Relaxed structures from a DFT study of W on Si's site at the 90° Shockley partial in Si (Fd-3m)

They can include metastable forms and reference structures, such as a clean host or a free molecule. Learned potentials proposed many of the starting structures, and made any amorphous part.

The defect in the dipole's cell (Si575W, charge +2), relaxed in r2SCAN:
576
Lattice="18.8433 -18.9121 -0.0004 21.0148 18.9121 -0.0003 0 0 15.3992" pbc="T T T"
Si 16.455 -12.98 0.039
Si 23.079 -12.992 0.048
Si 18.671 -12.198 0.037
Si 25.255 -12.159 0.042
Si 11.932 -9.839 0.026
Si 18.638 -9.835 -0.002
Si 7.474 -6.649 0.047
Si 9.705 -5.784 0.045
Si 30.739 3.4 0.038
Si 30.724 5.812 0.029
Si 32.953 6.677 0.037
Si 26.26 9.056 0.004
Si 21.789 9.85 -0.001
Si 28.495 9.866 0.026
Si 15.165 12.173 0.031
Si 21.754 12.214 0.036
Si 17.343 13 0.033
Si 23.97 13 0.046
Si 21.001 -16.151 0.097
Si 16.561 -15.342 0.074
Si 9.695 -3.37 0.067
Si 31.828 -2.919 0.077
Si 5.066 -2.748 0.105
Si 35.364 2.769 0.076
Si 8.646 2.893 0.132
Si 4.34 3.565 0.102
Si 17.238 15.354 0.08
Si 23.866 15.361 0.087
Si 19.418 16.162 0.086
Si 37.956 -0.388 0.154
Si 2.472 0.402 0.181
Si 35.711 0.414 0.19
Si 4.73 -0.394 0.256
Si 31.459 -0.633 0.357
Si 9.085 0.616 0.534
Si 29.27 -0.58 1.336
Si 11.357 0.624 1.426
Si 15.753 -0.395 1.696
Si 26.446 -3.568 1.825
Si 13.151 -3.471 1.826
Si 19.92 -3.533 1.842
Si 15.452 -2.741 1.825
Si 22.161 -2.73 1.844
Si 22.502 -0.385 1.804
Si 18.017 0.394 1.763
Si 24.813 0.378 1.8
Si 18.296 2.745 1.821
Si 25.007 2.735 1.848
Si 11.775 2.906 1.786
Si 20.532 3.547 1.836
Si 13.99 3.594 1.805
Si 14.054 5.933 1.847
Si 15.296 -9.827 1.925
Si 21.946 -9.84 1.923
Si 28.518 -9.798 1.874
Si 17.528 -9.049 1.918
Si 24.144 -9.033 1.915
Si 30.729 -6.775 1.875
Si 17.565 -6.683 1.88
Si 24.171 -6.686 1.879
Si 13.086 -5.85 1.879
Si 19.798 -5.895 1.876
Si 26.378 -5.911 1.857
Si 28.645 -2.826 1.871
Si 27.302 3.461 1.851
Si 20.639 5.909 1.872
Si 27.353 5.855 1.891
Si 29.602 6.645 1.943
Si 16.259 6.704 1.868
Si 22.871 6.697 1.882
Si 9.685 6.798 1.866
Si 29.611 9.046 1.95
Si 16.28 9.05 1.907
Si 22.903 9.064 1.919
Si 11.901 9.818 1.873
Si 25.133 9.849 1.93
Si 18.478 9.854 1.916
Si 17.685 -16.139 2.012
Si 19.889 -15.35 2.014
Si 13.097 -13.001 1.966
Si 19.78 -12.991 1.97
Si 15.321 -12.199 1.958
Si 21.982 -12.198 1.966
Si 10.816 -9.017 1.952
Si 10.828 -6.614 1.957
Si 32.912 -5.972 1.962
Si 6.319 -5.884 1.979
Si 32.845 -3.641 2.028
Si 6.243 -3.513 2.018
Si 34.984 -2.759 2.01
Si 8.466 -2.649 2.029
Si 31.98 2.674 1.975
Si 5.435 2.766 2.038
Si 34.193 3.539 1.988
Si 7.568 3.657 2.044
Si 7.505 5.989 1.974
Si 18.438 12.211 1.956
Si 25.108 12.221 1.965
Si 20.638 13.004 1.965
Si 20.526 15.363 2.008
Si 22.729 16.153 2.019
Si 1.399 -0.399 2.101
Si 34.659 -0.405 2.129
Si 39.004 0.41 2.09
Si 32.403 0.335 2.239
Si 5.8 0.419 2.205
Si 8.081 -0.314 2.393
Si 12.377 -0.306 3.42
W 28.538 0.32 3.484
Si 14.672 0.404 3.595
Si 12.027 -2.647 3.742
Si 19.1 -0.397 3.691
Si 26.045 -0.443 3.678
Si 21.36 0.405 3.698
Si 15.002 2.748 3.722
Si 17.224 3.537 3.746
Si 10.773 3.755 3.735
Si 18.635 -9.839 3.849
Si 25.222 -9.827 3.846
Si 14.174 -9.036 3.846
Si 20.851 -9.049 3.843
Si 27.42 -9.049 3.8
Si 14.202 -6.657 3.808
Si 20.888 -6.687 3.806
Si 27.417 -6.728 3.788
Si 29.634 -6.043 3.793
Si 16.455 -5.897 3.799
Si 23.104 -5.888 3.802
Si 29.639 -3.735 3.784
Si 16.558 -3.534 3.755
Si 23.224 -3.529 3.773
Si 18.82 -2.749 3.757
Si 25.451 -2.744 3.76
Si 28.483 2.743 3.823
Si 21.624 2.759 3.757
Si 23.886 3.544 3.761
Si 17.328 5.897 3.788
Si 23.979 5.909 3.803
Si 10.778 6.059 3.779
Si 12.998 6.738 3.775
Si 19.542 6.697 3.799
Si 26.231 6.678 3.812
Si 12.999 9.059 3.797
Si 19.573 9.059 3.837
Si 26.26 9.06 3.849
Si 15.196 9.838 3.835
Si 21.789 9.85 3.846
Si 21 -16.152 3.947
Si 16.545 -15.349 3.929
Si 16.447 -12.986 3.891
Si 23.078 -12.994 3.897
Si 18.665 -12.203 3.888
Si 25.254 -12.162 3.892
Si 11.938 -9.827 3.876
Si 7.476 -6.651 3.898
Si 9.707 -5.785 3.895
Si 9.697 -3.37 3.917
Si 31.725 -2.788 3.91
Si 35.343 2.76 3.934
Si 30.801 3.452 3.882
Si 30.742 5.85 3.874
Si 32.967 6.694 3.887
Si 28.497 9.863 3.877
Si 15.159 12.175 3.879
Si 21.753 12.213 3.885
Si 17.336 13.004 3.884
Si 23.97 12.999 3.894
Si 17.228 15.359 3.931
Si 23.866 15.36 3.936
Si 19.411 16.163 3.939
Si 5.066 -2.749 3.955
Si 31.004 -0.505 4.007
Si 37.924 -0.391 4.02
Si 2.473 0.401 4.034
Si 8.647 2.893 3.981
Si 4.339 3.564 3.952
Si 4.731 -0.394 4.106
Si 35.659 0.401 4.066
Si 9.09 0.616 4.384
Si 11.361 0.625 5.275
Si 15.751 -0.395 5.544
Si 24.73 0.375 5.531
Si 28.638 -0.71 5.555
Si 22.447 -0.384 5.609
Si 18.015 0.393 5.608
Si 11.777 2.907 5.635
Si 28.517 -9.801 5.722
Si 30.73 -6.793 5.72
Si 17.558 -6.689 5.729
Si 24.152 -6.707 5.735
Si 26.359 -5.952 5.72
Si 13.086 -5.851 5.729
Si 19.791 -5.901 5.724
Si 26.417 -3.619 5.702
Si 13.152 -3.471 5.676
Si 19.906 -3.538 5.687
Si 15.452 -2.74 5.673
Si 22.142 -2.734 5.683
Si 18.294 2.744 5.669
Si 24.988 2.732 5.676
Si 20.529 3.547 5.681
Si 27.268 3.518 5.715
Si 13.992 3.593 5.654
Si 14.054 5.933 5.696
Si 20.637 5.91 5.72
Si 27.338 5.892 5.744
Si 16.26 6.703 5.716
Si 22.869 6.7 5.728
Si 9.685 6.795 5.715
Si 11.903 9.804 5.721
Si 13.079 -13.017 5.82
Si 19.776 -12.995 5.819
Si 15.308 -12.212 5.81
Si 21.977 -12.205 5.816
Si 15.289 -9.837 5.776
Si 21.938 -9.85 5.774
Si 17.521 -9.056 5.768
Si 10.816 -9.017 5.804
Si 24.136 -9.05 5.768
Si 10.828 -6.614 5.808
Si 6.32 -5.885 5.828
Si 32.892 -5.942 5.787
Si 32.808 -3.595 5.827
Si 28.659 -3.017 5.761
Si 31.927 2.657 5.846
Si 34.159 3.517 5.848
Si 7.505 5.987 5.824
Si 29.602 6.642 5.799
Si 16.28 9.049 5.754
Si 29.612 9.044 5.804
Si 22.902 9.065 5.767
Si 25.132 9.85 5.777
Si 18.477 9.854 5.764
Si 18.436 12.212 5.803
Si 25.108 12.221 5.813
Si 20.638 13.002 5.813
Si 17.682 -16.142 5.86
Si 19.886 -15.354 5.863
Si 6.245 -3.513 5.867
Si 34.957 -2.75 5.851
Si 8.467 -2.649 5.878
Si 1.397 -0.401 5.95
Si 34.465 -0.421 5.943
Si 39 0.408 5.936
Si 5.436 2.765 5.887
Si 7.568 3.656 5.894
Si 20.525 15.361 5.855
Si 22.727 16.151 5.867
Si 32.089 0.273 5.998
Si 5.803 0.418 6.055
Si 8.084 -0.314 6.243
Si 12.379 -0.306 7.27
Si 14.673 0.405 7.445
Si 19.095 -0.398 7.539
Si 25.61 -0.407 7.534
Si 21.354 0.407 7.542
Si 27.834 0.354 7.479
Si 27.419 -6.75 7.647
Si 16.451 -5.901 7.648
Si 16.555 -3.537 7.605
Si 23.183 -3.542 7.62
Si 18.816 -2.75 7.607
Si 25.399 -2.762 7.612
Si 12.027 -2.646 7.592
Si 15.002 2.749 7.572
Si 28.368 2.675 7.626
Si 21.618 2.76 7.604
Si 17.224 3.536 7.595
Si 23.88 3.544 7.604
Si 10.775 3.755 7.585
Si 17.328 5.894 7.636
Si 23.976 5.911 7.649
Si 10.779 6.059 7.629
Si 13 6.736 7.626
Si 19.542 6.697 7.647
Si 13 9.056 7.649
Si 16.443 -12.991 7.739
Si 23.076 -12.997 7.747
Si 18.66 -12.208 7.737
Si 25.252 -12.168 7.743
Si 11.925 -9.846 7.727
Si 18.629 -9.844 7.699
Si 25.219 -9.835 7.698
Si 20.844 -9.056 7.693
Si 27.419 -9.066 7.654
Si 14.165 -9.047 7.696
Si 14.196 -6.665 7.658
Si 20.874 -6.696 7.657
Si 7.476 -6.65 7.748
Si 29.648 -6.111 7.659
Si 23.086 -5.899 7.653
Si 9.707 -5.784 7.745
Si 29.67 -3.82 7.687
Si 30.712 3.38 7.747
Si 30.708 5.799 7.736
Si 26.223 6.694 7.671
Si 32.94 6.666 7.74
Si 19.573 9.059 7.684
Si 26.255 9.072 7.703
Si 15.193 9.848 7.675
Si 21.788 9.85 7.695
Si 28.496 9.865 7.728
Si 15.151 12.19 7.708
Si 21.753 12.213 7.732
Si 17.332 13.008 7.728
Si 23.97 12.998 7.743
Si 21 -16.154 7.795
Si 16.54 -15.354 7.775
Si 9.697 -3.37 7.767
Si 31.768 -2.877 7.805
Si 5.067 -2.75 7.803
Si 37.877 -0.395 7.835
Si 35.336 2.756 7.777
Si 8.649 2.892 7.831
Si 4.338 3.561 7.801
Si 17.219 15.364 7.77
Si 23.867 15.359 7.783
Si 19.402 16.164 7.778
Si 2.476 0.4 7.878
Si 35.585 0.389 7.857
Si 4.733 -0.395 7.954
Si 31.249 -0.601 8.119
Si 9.092 0.615 8.234
Si 11.364 0.625 9.126
Si 29.036 -0.639 9.168
Si 15.752 -0.395 9.395
Si 26.418 -3.603 9.537
Si 13.151 -3.472 9.525
Si 19.894 -3.542 9.542
Si 28.629 -2.918 9.536
Si 15.452 -2.741 9.524
Si 22.125 -2.739 9.542
Si 22.369 -0.384 9.496
Si 18.016 0.394 9.461
Si 24.603 0.419 9.474
Si 18.292 2.745 9.519
Si 24.96 2.761 9.541
Si 11.778 2.907 9.486
Si 20.528 3.548 9.533
Si 13.994 3.594 9.506
Si 14.055 5.934 9.549
Si 15.288 -9.836 9.626
Si 21.939 -9.849 9.623
Si 28.519 -9.808 9.577
Si 17.52 -9.056 9.618
Si 24.137 -9.047 9.617
Si 30.745 -6.816 9.59
Si 17.554 -6.691 9.58
Si 24.156 -6.702 9.581
Si 13.085 -5.852 9.579
Si 19.785 -5.903 9.577
Si 26.362 -5.939 9.564
Si 27.257 3.508 9.552
Si 20.636 5.91 9.57
Si 27.332 5.884 9.592
Si 16.261 6.704 9.561
Si 22.867 6.699 9.579
Si 9.686 6.79 9.567
Si 16.279 9.051 9.594
Si 22.901 9.065 9.617
Si 11.909 9.786 9.583
Si 18.478 9.854 9.612
Si 25.129 9.855 9.631
Si 18.436 12.212 9.647
Si 17.681 -16.143 9.704
Si 19.885 -15.354 9.709
Si 13.084 -13.012 9.668
Si 19.776 -12.996 9.668
Si 15.311 -12.208 9.659
Si 21.977 -12.205 9.665
Si 10.813 -9.02 9.653
Si 10.827 -6.616 9.658
Si 32.916 -5.98 9.652
Si 6.319 -5.884 9.678
Si 32.856 -3.646 9.712
Si 6.244 -3.512 9.716
Si 34.985 -2.756 9.714
Si 8.467 -2.649 9.728
Si 31.947 2.666 9.698
Si 5.436 2.764 9.736
Si 34.171 3.527 9.694
Si 7.568 3.654 9.744
Si 7.505 5.985 9.675
Si 29.593 6.638 9.652
Si 29.609 9.042 9.654
Si 25.106 12.225 9.665
Si 20.637 13.003 9.659
Si 20.524 15.363 9.697
Si 22.726 16.151 9.711
Si 1.384 -0.402 9.782
Si 34.588 -0.41 9.845
Si 38.981 0.405 9.756
Si 5.803 0.418 9.903
Si 32.301 0.318 9.98
Si 8.084 -0.314 10.092
Si 12.382 -0.306 11.122
Si 28.043 0.32 11.147
Si 25.75 -0.395 11.327
Si 14.679 0.404 11.299
Si 25.423 -2.74 11.45
Si 12.028 -2.646 11.443
Si 19.075 -0.397 11.407
Si 21.32 0.412 11.428
Si 15.004 2.748 11.424
Si 28.398 2.664 11.449
Si 17.226 3.538 11.448
Si 10.774 3.752 11.436
Si 18.634 -9.839 11.548
Si 25.222 -9.829 11.546
Si 27.421 -9.055 11.502
Si 14.166 -9.045 11.546
Si 20.849 -9.05 11.543
Si 14.196 -6.664 11.509
Si 20.882 -6.688 11.506
Si 27.423 -6.736 11.491
Si 29.642 -6.057 11.49
Si 16.449 -5.901 11.5
Si 23.096 -5.888 11.5
Si 29.651 -3.752 11.477
Si 16.551 -3.537 11.458
Si 23.202 -3.529 11.467
Si 18.81 -2.751 11.463
Si 21.608 2.764 11.463
Si 23.867 3.555 11.472
Si 17.327 5.898 11.487
Si 23.971 5.918 11.506
Si 10.779 6.056 11.481
Si 13 6.733 11.482
Si 19.543 6.696 11.5
Si 26.221 6.692 11.519
Si 13.003 9.052 11.511
Si 19.572 9.058 11.535
Si 15.203 9.826 11.528
Si 21.788 9.848 11.547
Si 21 -16.153 11.642
Si 16.552 -15.345 11.623
Si 16.45 -12.984 11.588
Si 23.077 -12.995 11.597
Si 18.667 -12.201 11.586
Si 25.254 -12.164 11.592
Si 11.928 -9.843 11.576
Si 7.476 -6.649 11.598
Si 9.707 -5.784 11.595
Si 9.697 -3.369 11.617
Si 31.782 -2.889 11.649
Si 35.353 2.765 11.627
Si 30.728 3.391 11.594
Si 4.338 3.563 11.649
Si 30.717 5.806 11.584
Si 32.947 6.672 11.589
Si 26.254 9.07 11.553
Si 28.494 9.866 11.578
Si 15.173 12.158 11.566
Si 21.752 12.213 11.581
Si 17.345 13 11.581
Si 23.968 12.999 11.594
Si 17.245 15.355 11.626
Si 23.864 15.361 11.633
Si 19.423 16.162 11.632
Si 5.065 -2.749 11.652
Si 37.941 -0.391 11.7
Si 2.466 0.399 11.717
Si 35.69 0.409 11.734
Si 8.647 2.892 11.682
Si 4.727 -0.394 11.798
Si 31.332 -0.607 11.992
Si 9.089 0.615 12.084
Si 29.09 -0.606 12.979
Si 11.361 0.624 12.976
Si 15.752 -0.395 13.255
Si 22.435 -0.383 13.331
Si 18.016 0.395 13.33
Si 24.701 0.405 13.288
Si 11.777 2.905 13.336
Si 28.519 -9.801 13.425
Si 30.731 -6.774 13.433
Si 17.56 -6.686 13.43
Si 24.166 -6.691 13.429
Si 13.085 -5.851 13.429
Si 19.792 -5.898 13.426
Si 26.372 -5.919 13.408
Si 26.445 -3.579 13.378
Si 13.151 -3.471 13.377
Si 19.905 -3.536 13.39
Si 28.66 -2.881 13.375
Si 15.452 -2.741 13.378
Si 22.141 -2.733 13.388
Si 18.292 2.746 13.375
Si 24.984 2.753 13.384
Si 20.529 3.547 13.394
Si 27.28 3.495 13.383
Si 13.993 3.591 13.357
Si 14.056 5.93 13.402
Si 20.636 5.91 13.425
Si 27.341 5.874 13.432
Si 16.261 6.702 13.417
Si 22.869 6.698 13.438
Si 9.686 6.795 13.416
Si 11.9 9.818 13.429
Si 13.092 -13.005 13.517
Si 19.782 -12.99 13.517
Si 15.318 -12.202 13.508
Si 21.982 -12.199 13.515
Si 15.293 -9.831 13.475
Si 21.945 -9.842 13.473
Si 17.524 -9.051 13.468
Si 10.814 -9.018 13.503
Si 24.143 -9.037 13.465
Si 10.828 -6.615 13.508
Si 32.926 -6 13.494
Si 6.317 -5.883 13.527
Si 32.877 -3.677 13.542
Si 31.965 2.674 13.544
Si 34.185 3.536 13.542
Si 7.505 5.988 13.524
Si 29.597 6.641 13.498
Si 16.282 9.049 13.456
Si 29.61 9.044 13.502
Si 22.901 9.065 13.471
Si 25.131 9.85 13.484
Si 18.48 9.851 13.465
Si 18.441 12.208 13.503
Si 25.106 12.222 13.516
Si 20.641 13.002 13.513
Si 17.691 -16.137 13.555
Si 19.893 -15.349 13.56
Si 6.241 -3.511 13.566
Si 34.998 -2.759 13.557
Si 8.465 -2.649 13.577
Si 1.407 -0.399 13.642
Si 39.018 0.413 13.622
Si 5.434 2.766 13.586
Si 7.566 3.656 13.593
Si 20.531 15.361 13.554
Si 22.731 16.152 13.566
Si 34.652 -0.405 13.682
Si 32.391 0.336 13.811
Si 5.795 0.418 13.751
Si 8.079 -0.314 13.941
Si 12.374 -0.307 14.972
Si 28.089 0.337 14.97
Si 14.668 0.403 15.15
Si 25.8 -0.386 15.189
Si 27.424 -9.045 15.35
Si 27.428 -6.724 15.337
Si 29.637 -6.014 15.348
Si 16.455 -5.898 15.35
Si 23.104 -5.881 15.349
Si 29.66 -3.697 15.343
Si 16.561 -3.534 15.308
Si 23.217 -3.521 15.315
Si 18.825 -2.748 15.314
Si 25.439 -2.728 15.292
Si 12.025 -2.647 15.293
Si 19.119 -0.397 15.258
Si 21.391 0.402 15.28
Si 15.001 2.747 15.275
Si 28.413 2.675 15.294
Si 21.63 2.757 15.314
Si 17.222 3.538 15.3
Si 23.894 3.535 15.326
Si 10.773 3.755 15.285
Si 17.327 5.897 15.34
Si 10.778 6.059 15.33
Si 12.998 6.74 15.327
Si 25.226 -9.823 15.395
Si 14.17 -9.041 15.396
Si 20.854 -9.045 15.392
Si 14.2 -6.66 15.358
Si 20.889 -6.683 15.355
Si 23.983 5.903 15.358
Si 19.542 6.698 15.351
Si 26.234 6.671 15.369
Si 12.999 9.063 15.352
Si 19.573 9.06 15.388
Si 15.198 9.837 15.385
